Computed values

Al in No. 225, under a constant hydrostatic pressure of 8 GPa, in tension along [100], other stresses relaxed, stress and strain counted from the hydrostatic state
functional: r2SCAN meta-GGA
remark: past the first instability in r2SCAN
ε$_{trans}$ along [010] at ε$_{axial}$ = +32.5%: -4.9 %
ε$_{trans}$ along [010] at ε$_{axial}$ = +35%: -5.1 %
ε$_{trans}$ along [010] at ε$_{axial}$ = +37.5%: -5.3 %
ε$_{trans}$ along [010] at ε$_{axial}$ = +40%: -5.4 %
ε$_{trans}$ along [010] at ε$_{axial}$ = +42.5%: -5.6 %

W(110) (clean surface), reaction [C5H7O2]* + Mo(C6H6)2 → [C5H7O2]Mo(C6H6)* + C6H6 at a full inhibitor layer of acetylacetone (enol) (bound by Hacac → C5H7O2* + ½ H2; 2.7 per nm²), 1.48 nm² cell
functional: optB88-vdW//r²SCAN+rVV10
remark: not checked against measurements; a spectator ligand has slipped on or left its metal; a structure isn't fully relaxed
net reaction energy with reactants and products at infinite separation: -0.12 eV

a-InGaZnO$_{4}$ (cooling rate 270 K/ps), O atom (bonded to 1 In, 1 Ga and 2 Zn at 1.92 to 2.36 Å), defect-free, quenched sample 7
functional: r2SCAN meta-GGA
remark: such values missed their lab check; a learned potential made the glass
C_Q (e²qQ/h) of ¹⁷O: 3.57 MHz
η$_{Q}$: 0.84

ordered Ga$_{0.125}$Al$_{0.875}$N in No. 8, Fe-for-Ga substitution, an ordered alloy
functional: DD-RSH-CAM
remark: this method missed its lab check on levels
zero-phonon line for hole capture in charge state -1: 4.14 eV
lattice reorganization energy λ (h⁺ capture, initial q = -1): 0.79 eV
mean phonon energy E$_{ph}$ for capture of a hole by the -1 charge state: 87 meV
lower bound to the Huang-Rhys S factor for hole capture at a centre in charge state -1: 9.1
classical hole capture barrier from the configuration coordinate diagram (initial charge -1): 3.53 eV
photoluminescence peak energy for radiative recombination of a valence-band hole with the defect in charge state -1: 3.35 eV

gas-phase reaction Ru(C2H5)Cp(CO) + HOSiH2OSiH2OH → RuH(OSiH2OSiH2OH)(C2H5)Cp(CO), second reactant: a molecular model of a pair of neighbouring silanols; surface modeled: silica
functional: ωB97X-D3(BJ)
remark: a species has a lower, rearranged form
Ru Hirshfeld charge (product): 0.45 e

2H-AlN, C-for-N substitution, net spin 0 μB at charge +3 and 1 μB at charge +2
functional: r2SCAN meta-GGA
remark: one charge is never the lowest (negative U); the spin is unsure; one charge would lose its carrier to a band; such energies were too low in their lab check
vertical PL energy, conduction band electron captured by the defect at q = +3: 3.78 eV
vertical absorption energy for exciting a valence band electron to the defect at charge +3: 1.13 eV

bare Ru(0001), reaction Ru(tmm)(CO)3 → C7H5O3Ru* + H* (by C-H scission; Ru(tmm)(CO)3 = tricarbonyl(trimethylenemethane)ruthenium) at a full inhibitor layer of (dimethylamino)trimethylsilane (bound by SiMe3(NMe2) → SiC5H14N* + ½ H2; 1.9 per nm²), 1.57 nm² cell
functional: r²SCAN+rVV10
remark: not checked against measurements; the inhibitors move aside, over an unknown barrier
adsorbed-product state energy with respect to the isolated reactants: -2.52 eV

TiSi in No. 62, Ge-for-Ti substitution
functional: PBEsol + defect scattering theory
remark: not checked against measurements; only the initial slope, as a whole at.% may add far less
average residual resistivity per at.% over crystal directions, dilute limit: 67.6 μΩ cm per at.%